Simulation summary

Formula & Case & Method & Remark & Ga 2p3/2 BE (vs. E_vac of the adsorbate-free surface, one-point calibration to experiment) [eV] \\
\hline
adsorbate-free β-Ga2O3(010) & surface Ga atom (bonded to 3 O, and to Cl of the adsorbate; 0.1 Å above the adsorbate-free surface's top heavy atom; Ga-O 1.77 to 1.91 Å, Ga-adsorbate Cl 2.30 Å; one of 2 alike) beside reacted ZrCl4 (split into Cl3Zr (on Ga and O) and Cl (on Ga)), adsorbate coverage of 0.73 per nm² & r²SCAN ΔSCF on r²SCAN+rVV10 geometries & its lab check passed, but had no case like this; the surface is metastable, as it has a lower form; its calibration, in a metal, may not carry over; other products may be lower & 1123.23 \\